HSE06 on r²SCAN geometries predicts that an O atom (bonded to 3 In at 2.11 to 2.19 Å) in am-In₂O₃ (defect-free, quenched sample 2) (remark: such values missed their lab check; a learned potential made the glass) has a C_Q(¹⁷O) of 4.51 MHz.

DFT (PBEsol) gives the band of the symmetric Si-H stretch of SiH2 bonded to Ge and Si (one mode per cell) at the reacting site after the step Si2H6(g) → Si2H5* + H* (at neighbouring atoms of two dimers in one row (bare Ge and bare Ge)) on clean 2×1-reconstructed Ge(001) surface (2.6 nm² cell) (remark: not checked against measurements; the product may have lower forms; rough, from few k-points) an in-plane IR intensity per cell (x + y) of 19 km/mol.

HSE06 hybrid DFT predicts that a Ga-on-Si substitution (GaSi) in 4H-CSi (P6₃mc) (4H polytype, charge 0, spin 1/2, on the hexagonal site of Si, about C1 symmetry, nucleus: Si with 4 C at 1.87 to 1.91 Å, 1.87 Å from the atom with the most spin) (remark: rough, as it's sensitive to the k-mesh; the isotropic part lacks core polarization) has an eigenvalue of A(²⁹Si) closest to zero of 17.6 MHz, an intermediate-magnitude principal value of the ²⁹Si hyperfine tensor of 24.5 MHz and a ²⁹Si HF tensor principal value A_ii (largest in magnitude) of 25.5 MHz.

unimolecular rate theory on PBE0-D3(BJ) gives gaseous SiH3OCH(CH2N(CH3)2)(CH3) (10 Pa in 100 Pa of N2) (remark: the same calculation in ωB97M-V missed its lab check on main-group rates; faster routes may be missing) a log10(k_max / s⁻¹) for total one-step unimolecular decomposition at 100 °C, with k_max an upper bound of -20.9, a log10(k_max / s⁻¹) for total one-step unimolecular decomposition at 200 °C, with k_max an upper bound of -13.1, a log10(k_max / s⁻¹) for total one-step unimolecular decomposition at 300 °C, with k_max an upper bound of -7.1, a log10(k_max / s⁻¹) for total one-step unimolecular decomposition at 400 °C, with k_max an upper bound of -2.8 and a T at which k_uni,max = 0.01 s⁻¹ (upper bound, all one-step unimolecular decomposition channels) of 425 °C.

RPBE//rev-vdW-DF2 gives the decomposition of surface-bound BN(CH₃)₂ to surface-bound N(CH₃)₂ and boron adatom on Mo(111) an E_TS − E_IS, with the adsorbed reactant as initial state of 0.99 eV.

r²SCAN+rVV10 gives the reaction O-H* + Ru(cymene)(chd) → O-Ru(cymene)(chd·H)* (Ru(cymene)(chd) = (1,3-cyclohexadiene)(p-cymene)ruthenium) at a full inhibitor layer of (dimethylamino)trimethylsilane (bound by SiMe3(NMe2) + H* → SiC3H9* + C2H7N; 2.8 per nm²) on amorphous SiO2 with 4.1 OH per nm² (1.45 nm² cell) (remark: a spectator ligand has slipped on or left its metal; one patch of a glass that a learned potential made; the slab has a lower form) a partial charge of the reacting O atom at the transition state from Bader analysis of -1.45 e, a partial charge of the reacting H atom at the transition state from Bader analysis of 0.27 e, a partial charge of the reacting Ru atom at the transition state from Bader analysis of 0.66 e and a partial charge of the reacting C atom at the transition state from Bader analysis of -0.11 e.

rev-vdW-DF2//r²SCAN+rVV10 predicts that the reaction Si (adatom) + Al (top layer) → Si (top layer) + Al (adatom) (incorporation of an adatom) on clean AlN (112̄0) (1.07 nm² cell) (remark: not checked against measurements; includes a rearrangement of the surface) has an E_incorp (negative if energetically favourable) of -0.43 eV.

rev-vdW-DF2//r²SCAN+rVV10 gives the reaction Al* + 3 HCl(g) + 2 pyridine(g) → Al vacancy holding 3 H + AlCl3(py)2(g) (py = pyridine) at a top Al atom (originally bonded to 3 O) on clean (0001) facet of α-Al₂O₃ (1.37 nm² cell) (remark: not checked against measurements) a net reaction energy per atom removed of -3.55 eV.

RPBE on r²SCAN+rVV10 geometries predicts that Ga adatom on free-standing graphene with a divacancy having 4 edge C atoms substituted by O (remark: the same calculation in r2SCAN+rVV10 missed its lab check) has an E_b at the lowest-energy site, relative to the free atom (positive = bound) of 0.45 eV, a penetration transition-state energy vs. free atom of 1.31 eV, a most favorable site energy, adatom on the perfect sheet as reference of 0.03 eV and a transition-state energy for passing through the sheet, relative to an adatom on the pristine sheet of 1.79 eV.

DD-RSH-CAM gives a Ru-on-In substitution (RuIn) in w-InN (remark: this charge state isn't settled) a r_min(Ru–N), charge state q = +3 of 1.86 Å, a displacement of Ru from the lattice site in charge state +3 of 0.01 Å, a r_min(Ru–N), charge state q = +2 of 1.90 Å and a displacement of Ru from the lattice site in charge state +2 of 0.03 Å.

PBE0-D3(BJ)//ωB97X-D3(BJ) predicts that gaseous SiClBrI (name: bromochloroiodosilyl radical) (remark: not checked against measurements) has an IP_vert of 8.58 eV, a vertical electron affinity (VEA) of 2.07 eV, an electron affinity E(optimized neutral) − E(optimized anion) of 2.99 eV and a vertical detachment energy (VDE) of the anion of 3.61 eV.

DFT-LDA gives polar orthorhombic (Pca21) HfO₂ with Sc on 6.25% of the cation sites and compensating vacancies on 1.56% of the O sites ((111) film at -1% biaxial strain, one quasi-random Hf30Sc2O63 cell, single domain, axis 1 the long one and 3 along the polarization as counted from fluorite) (remark: not checked against measurements) a C11 of 436 GPa, a C22 of 413 GPa, a C33 of 407 GPa, a C23 of 146 GPa, a C13 of 146 GPa and a C12 of 184 GPa.

r2SCAN meta-GGA predicts that Hf₀.₅Zr₀.₅O₂ in the tetragonal P42/nmc structure with Al replacing 6.25% of the cations, charge-balanced by vacancies on 1.56% of the O sites (clamped to the polar phase's (111) plane at -3% biaxial strain, in its own lowest orientation, one quasi-random Hf15Zr15Al2O63 cell) (remark: not checked against measurements; the tetragonal cell is distorted, and is tetragonal only on average) has a mean electronic dielectric constant of 4.67.

HSE06 on r²SCAN geometries predicts that an In atom (bonded to 5 O; 2.56 Å from the defect) at an O vacancy holding one H (charge +1; as H on metal; the missing O was bonded to 2 In, 1 Ga and 1 Zn; nearest metals Ga at 1.7 Å, In at 2.1 Å, In at 2.6 Å, Zn at 2.6 Å and Ga at 3.7 Å) in In-Ga-Zn oxide (amorphous, 1:3:2 metal atomic ratio) (remark: such values missed their lab check, which had only other elements; a learned potential made the glass) has a quadrupole coupling constant C_Q of ¹¹⁵In of 454 MHz.

LAK on r²SCAN geometries predicts that a Ga atom (bonded to 4 O; to 5 O without the defect; 2.19 Å from the defect) at an O vacancy (charge 0; the missing O was bonded to 3 In and 1 Ga; nearest metals In at 1.7 Å, In at 2.0 Å, Ga at 2.2 Å, In at 2.7 Å and Ga at 3.3 Å) in amorphous In-Ga oxide (In:Ga = 2:1) (remark: such values missed their lab check; a learned potential made the glass; includes a lasting rearrangement of the glass; the sign means little, as η is near 1) has a gallium-71 quadrupolar coupling C_Q of -10.8 MHz.

r2SCAN meta-GGA gives O interstitial in an amorphous HfO₂ stack between TiN(111) electrodes with 5.2 nm⁻² excess O (1.3 Å from the electrode's outer plane at interface 2, 8.6×10¹³ per cm²) (remark: one site in one model; the defect moves or rebonds away from this site) a Bader electron transfer from the defect to the electrode of 0.05, a shortest bond length of the O atom, to Hf of 2.06 Å and an atoms-in-molecules (AIM) net charge on the oxygen atom of -1.41 e.

ωB97M-V//ωB97X-D3(BJ) gives the gas-phase dissociation TaMeCl⁻ → TaMe⁻ + Cl (remark: not checked against measurements; a ground state's spin is unsure) a 0 K dissociation energy of 5.52 eV.

PBE0-D3(BJ) gives the gas-phase reaction PH2(NEtMe) → PH2(NHMe) + C2H4 an absolute value of the TS imaginary frequency of 1111 cm⁻¹, an interatomic distance between carbon and hydrogen in the transition state, for the bond that breaks of 1.730 Å, an interatomic distance between nitrogen and carbon in the transition state, for the bond that breaks of 1.590 Å and a length of the incipient N-H bond at the first-order saddle point of 1.141 Å.

LAK on r²SCAN geometries predicts that Si₃Ge (space group P-4m2) in which Sb replaces 3.12% of the Ge atoms (3.8×10²⁰ cm⁻³) (ordered alloy, periodic array of neutral dopants, at the undoped r2SCAN lattice, no spin-orbit coupling) (remark: the same calculation in HSE06 missed its lab check) has a theoretical band-gap change ΔE_g for jellium electron doping of the pure host to the same carrier concentration of 0.003 eV.

RPBE on rescaled r²SCAN geometries predicts that a free-standing 0.72 nm thick (110) film of Al₃Sc (Pm3̄m) (5 atomic layers, both faces Al-terminated, with 4.2 Cl atoms/nm² adsorbed in an ordered layer on the top face, 300 K, current along [1-10]) (remark: not checked against measurements) has a conductance per unit width in the ballistic limit (Fermi energy shifted by -0.2 eV) of 5.51 G₀/nm, a conductance per unit width in the ballistic limit (Fermi energy shifted by -0.1 eV) of 5.46 G₀/nm, a conductance per unit width in the ballistic limit (Fermi energy shifted by +0.1 eV) of 4.25 G₀/nm and a conductance per unit width in the ballistic limit (Fermi energy shifted by +0.2 eV) of 4.30 G₀/nm.

r²SCAN on r²SCAN+rVV10 geometries gives Y_Hf–V_O complex at the 180° (110) domain wall in orthorhombic Pca2_1 Hf₀.₅Zr₀.₅O₂ (with the tetragonal pattern reversed and the polar layers in register, cations ordered in planes that alternate along c, charge +1, defect at (0, 0, 0) and (0.25, -0.25, -0.25) of the non-polar parent's cell, 3-fold O site, one defect per 74 Å² of wall) (remark: not checked against measurements; the defect changes its form as the wall passes; a layer can be half reversed, so the wall's places are only nominal; the wall slides freely from some places; the wall is held partway through a step, so it depends on the defects' spacing; uncorrected for its images' field, which can attract the wall) a defect–wall interaction energy, with attraction counted as positive of 0.707 eV.

transition-state theory on RPBE predicts that a lone Cu adatom on Cu(100) precovered with 0.25 ML of Cl (remark: not checked against measurements; the added element's arrangement is assumed; the prefactor is assumed, and may be tenfold off) has a surface-diffusion hop rate per path, lowest-barrier direction, 25 °C of 7.5e+06 s⁻¹, a surface-diffusion hop rate per path, lowest-barrier direction, 100 °C of 1.5e+08 s⁻¹, a surface-diffusion hop rate per path, lowest-barrier direction, 250 °C of 4.6e+09 s⁻¹ and a surface-diffusion hop rate per path, lowest-barrier direction, 400 °C of 3.4e+10 s⁻¹.

r²SCAN + spin-orbit coupling predicts that Cu₄InMg (F4̄3m) (remark: not checked against measurements) has a specific Sharvin conductance, (001) plane of 0.840 ×10¹⁵ S/m², a specific Sharvin conductance, (110) plane of 0.885 ×10¹⁵ S/m², a specific Sharvin conductance, (111) plane of 0.846 ×10¹⁵ S/m² and a direction-averaged specific Sharvin conductance of 0.866 ×10¹⁵ S/m².

HSE06 (partly with r²SCAN force constants) + T-matrix and Boltzmann transport gives a Ga-on-Sn substitution (GaSn) in tetragonal rutile O₂Sn (charge -1, no free-carrier scattering, averaged over directions) (remark: the same calculation in r2SCAN missed its lab check on dopants that give free carriers; the defect's scattering is probably a little low) a lattice thermal conductivity at 300 K for a defect concentration of 1 × 10¹⁷ cm⁻³ of 47.7 W/mK, a lattice thermal conductivity κ_L (300 K, 1e18 defects/cm³) of 47.7 W/mK, a κ_L at 300 K with 1 × 10¹⁹ defects/cm³ of 47.3 W/mK, a lattice thermal conductivity at 300 K for a defect concentration of 1 × 10²⁰ cm⁻³ of 43.8 W/mK and a phonon thermal conductivity at 300 K and a defect density of 1 × 10²¹ cm⁻³ of 28.8 W/mK.

rev-vdW-DF2 on r²SCAN+rVV10 geometries gives single Mo adatom on a free-standing pristine GaS monolayer (remark: not checked against measurements; the top is a crossing of two electronic states; the highest hop lies on one face, not in the crossing; assumes that the spin changes freely) a through-sheet diffusion barrier from the deepest site of 2.64 eV.

LAK on r²SCAN geometries predicts that a Zn atom (neighbours O at 1.94, 2.04 and 2.06 Å; H at 1.65 Å; nearest metal Zn at 2.82 Å; 1.65 Å from the defect) at an O vacancy holding one H (charge +1; as H on metal; the missing O was bonded to 2 In and 2 Zn; nearest metals Zn at 1.8 Å, Zn at 2.0 Å, In at 2.3 Å, In at 2.6 Å and Ga at 3.4 Å) in In-Ga-Zn oxide (amorphous, 2:1:1 metal atomic ratio) (remark: such values missed their lab check; a learned potential made the glass) has a nuclear quadrupole coupling constant C_Q of ⁶⁷Zn of -15.8 MHz and a quadrupole asymmetry parameter η of 0.66.

r²SCAN+rVV10 predicts that the band of the antisymmetric deformation of SiH3 bonded to Si (2 modes per cell) at the reacting site after the step Si2H6(g) → Si2H5* + H* (at two bonded surface atoms (bare Ge and bare Ge)) on (110)-oriented silicon with hydrogen surface termination outside the reaction site (1.3 nm² cell) (remark: the product may have lower forms) has a ν̃_harm of the band's lowest-wavenumber component of 939 cm⁻¹, a position of the band's highest-lying mode in the harmonic approximation of 950 cm⁻¹, a harmonic frequency (E ⊥ surface) of 939 cm⁻¹ and an IR frequency in the harmonic approximation, with the E-field along the surface of 947 cm⁻¹.

r2SCAN meta-GGA gives an interstitial C atom (Cᵢ) in wurtzite AlN a Bader charge of the C atom in charge state +4 of 1.19 e, a Bader charge of the C atom in charge state +2 of 0.58 e, a Bader charge of the C atom in charge state +1 of -0.16 e, a Bader charge of the C atom in charge state 0 of -0.83 e, a Bader charge of the C atom in charge state -1 of -1.48 e and a Bader charge of the C atom in charge state -2 of -2.08 e.

RPBE predicts that diffusion of Ni in bulk bcc W (remark: the same calculation in r2SCAN missed its lab check) has a total activation energy for diffusion of 4.53 eV.

PBE0-D3(BJ) predicts that the gas-phase reaction Sn(iPr)(NMe2)3 + H2O → Sn(iPr)(NMe2)2(OH) + HNMe2 (remark: not checked against measurements) has a heat of reaction at 298 K (ΔH, negative if exothermic) of -25.9 kJ mol⁻¹ and a ΔS(298 K, 1 bar) for the reaction of 37 J/(mol K).

r²SCAN on r²SCAN+rVV10 geometries predicts that an unsupported 6-cation-layer (100) slab cleaved from ferroelectric o-Hf₀.₅Zr₀.₅O₂ (Pca21) (polar axis c, Hf and Zr in alternate planes, with 2 H2O taken up on each face per 26 Å² cell) (remark: the same calculation in r2SCAN+rVV10 missed its lab check) has a surface energy γ (mean of both faces, relative to the crystal and free H2O at 0 K) of -0.1 J/m² and an adsorption energy per H₂O relative to the bare film (negative if favorable) of -1.352 eV.

PBE0-D3(BJ) gives the gas-phase reaction Sn(tBu)(NMe2)3 + NH3 → Sn(tBu)(NH2)(NMe2)2 + HNMe2 an absolute value of the TS imaginary frequency of 1139 cm⁻¹, an interatomic distance between nitrogen and hydrogen in the transition state, for the bond that breaks of 1.328 Å, an interatomic distance between tin and nitrogen in the transition state, for the bond that breaks of 2.228 Å, a length of the incipient N-H bond at the first-order saddle point of 1.248 Å and a length of the incipient Sn-N bond at the first-order saddle point of 2.335 Å.